{"formula": "AgCu3Mn4O12", "sg": "Im-3", "xc": "r2SCAN+U", "E_form [eV/atom]": -1.33}
{"formula": "barium titanium sulfide", "sg": "Cmc21", "xc": "r²SCAN", "E_form [eV/atom]": -1.95}
{"formula": "Cs2CuPuBr6", "sg": "C2/m", "xc": "r2SCAN+rVV10", "E_form [eV/atom]": -1.69}
{"formula": "PbY2CoO6", "sg": "P21/c", "xc": "r2SCAN+U", "E_form [eV/atom]": -2.53}